compound  symmetry  case  method  remark  result
beta-Si₃N₄  #176  complex of a substitutional P impurity at the Si site and a substitutional C impurity at the N site, charge +1, spin 1/2, on the N site with 3 Si at a mean 1.73 Å, about Cs symmetry, nucleus: P with 3 N at 1.66 Å and 1 C at 1.74 Å, part of the defect, 1.74 Å from the atom with the most spin  HSE06 hybrid DFT  the isotropic part lacks core polarization  A_iso(³¹P) -91.2 MHz; dipolar ³¹P hyperfine coupling T (A∥ = A_iso + 2T) 4.79 MHz
single Ru adatom on Si0.5Ge0.5(100)-(2×1), with one H on each dimer atom  -  including reactions with the surface  rev-vdW-DF2  the same calculation in r2SCAN+rVV10 missed its lab check; an atom lies within the surface; it reacts with the surface, and a lower structure may well be missing  −E_ads, relative to the free atom (positive for stable adsorption) 4.39 eV
polar orthorhombic ZrO₂  -  substitutional Y impurity at the Zr site  HSE06 hybrid DFT  not checked against measurements  most positive thermodynamically stable charge state 1 e; lowest stable charge state q -1 e
InGaZnO4  P2/m  Ta on Ga's site, Ga and Zn ordered in rows, charge +2  r2SCAN meta-GGA  such values missed their lab check  O 1s EB(defective) − EB(pristine) in the initial-state picture for an atom 1.8 Å from the defect centre 1.53 eV; initial-state ΔEB(O 1s), defective minus perfect crystal, for a single atom 1.9 Å from the defect centre (lower signed value of 2 site types there) 1.26 eV; initial-state ΔEB(O 1s) w.r.t. perfect crystal (avg. of 2 atoms at r = 1.9 Å from defect center, higher-valued of 2 site types at this r) 1.52 eV; O 1s EB(defective) − EB(pristine) in the initial-state picture for an atom 2.1 Å from the defect centre 1.41 eV
elementary step *SiN → *N + *Si on Rh(211)  -  -  rev-vdW-DF2  -  r(N···Si) of the scissile bond in the transition structure 2.73 angstrom; imaginary frequency of the transition state (magnitude, rigid slab) 172 cm^-1; transition-state net Bader charge of the adsorbate 0.12 e; zero-point energy contribution to the forward activation barrier -0.03 eV
PCl₃/Si(100)-p(2×2), clean surface with buckled dimers  -  coverage 0.85 per nm², reacted: split into P (on Si) and 3 × Cl (on Si), 3 P-Cl bonds opened  RPBE-D3//r²SCAN+rVV10  the same calculation in r2SCAN+rVV10 missed its lab check; other products may be lower  E_ads for reactive adsorption from the gas phase (negative if exothermic) -4.80 eV
gas-phase dissociative ionization e⁻ + Ge(NHMe)(NEtMe) → Ge(NEtMe)⁺ + NHMe + 2 e⁻  -  -  ωB97M-V//ωB97X-D3(BJ)  not checked against measurements  0 K thermochemical threshold energy 9.48 eV
pair of neutral Ni atoms in vacuum  -  lowest-energy electronic solution found, vs. two non-interacting atoms  scalar-relativistic Hartree-Fock  not checked against measurements  pair interaction energy at an interatomic distance of 0.25 Å 8305.9 eV; pair interaction energy at an interatomic distance of 0.3 Å 5374.8 eV; pair interaction energy at an interatomic distance of 0.35 Å 3671.5 eV; pair interaction energy at an interatomic distance of 0.4 Å 2525.2 eV; pair interaction energy at an interatomic distance of 0.45 Å 1721.9 eV; pair interaction energy at an interatomic distance of 0.5 Å 1198.9 eV
clean (100) surface of TiN  -  WF6 adsorbed on a full inhibitor layer of acetylacetone (enol) (bound by Hacac → C5H7O2* + ½ H2; 3.4 per nm²), cell footprint 1.78 nm², gas pressure set to 10 Pa  transition-state theory on rev-vdW-DF2//r²SCAN+rVV10  not checked against measurements; each molecule is taken to wait as the bound ion; its electronic state is in doubt; the adsorbed precursor is ionized, so this holds only at about one per cell; with estimated vibrations  lg θeq for molecular adsorption at 400 °C, with no reactions considered -4.8
a-Si₂N₂O with NH₂, OH and NH surface densities of 1.7, 3.4 and 3.4 nm⁻²  -  reaction N-H* + HfCl4 → N-HfCl3* + HCl, cell footprint 1.18 nm², gas pressure set to 10 Pa  transition-state theory on optB88-vdW//r²SCAN+rVV10  r2SCAN+rVV10 missed its lab check on sticking probabilities; a lower path may exist; includes a surface proton's move; its edge-sharing tetrahedra may be unusually reactive; one patch of a glass that a learned potential made; the slab has a lower form; with estimated vibrations  log10 of the net rate per site in s⁻¹ at 150 °C, ignoring competing reactions -6.6; log10 of the net rate per site in s⁻¹ at 250 °C, ignoring competing reactions -2.9; log10 of the net rate per site in s⁻¹ at 350 °C, ignoring competing reactions -0.6; log10 of the net rate per site in s⁻¹ at 450 °C, ignoring competing reactions -0.3
amorphous phase of In-Ga-Zn-O with 3:1:1 cation stoichiometry  -  In atom (bonded to 4 O at 2.01 to 2.13 Å), non-defective cell, melt-quench realization 2  LAK on r²SCAN geometries  such values missed their lab check, which had only other elements; a learned potential made the glass  C_Q (e²qQ/h) of ¹¹⁵In 196 MHz
CH₃NCCH on the Sc/Si-terminated ScSi(010) surface (c < a < b setting)  -  -  r²SCAN+rVV10//rev-vdW-DF2  the same calculation in rev-vdW-DF2 missed its lab check  formation energy relative to CH₄(g), NH₃(g) and H₂(g) 3.04 eV
atomic H adsorbed on Ni/Si-terminated NiSi(111) precovered with 1.9 (Cp) per nm²  -  1.54 nm² surface supercell  r²SCAN+rVV10//rev-vdW-DF2  the same calculation in rev-vdW-DF2 missed its lab check on clean surfaces  E_form (ref. H₂(g)) -0.71 eV
the reaction SiH2Cl2* → SiHCl2* + H* on Si/Ti-terminated Ti5Si3(0001)  -  -  r²SCAN+rVV10//rev-vdW-DF2  the same calculation in rev-vdW-DF2 missed its lab check; run without spin, with rev-vdW-DF2's change with spin added; the program warned about an electronic state; the saddle has no imaginary mode on a rigid slab; it probably has a faster way to split  Ea from the adsorbed reactant 0.44 eV
F on O's site in amorphous In-Ga-Zn oxide (In:Ga:Zn = 1:2:1)  -  at an O site originally bonded to Ga at 1.82 Å, Ga at 1.90 Å, In at 2.20 Å  HISS  a learned potential made the glass; not checked against measurements; one site in one model  energy of reaction of ½F₂ with the oxygen vacancy of charge 0 to give a filled site of charge +1 (Fermi level at the bottom of the conduction band, negative if energetically favourable) -4.28 eV; energy of reaction of ½F₂ with the oxygen vacancy of charge +2 to give a filled site of charge +1 (Fermi level at the bottom of the conduction band, negative if energetically favourable) -5.03 eV
gaseous CH2FCHF2⁺  -  doublet, cation of: 1,1,2-trifluoroethane  ωB97X-D3(BJ)  -  CH group Hirshfeld spin population 0.30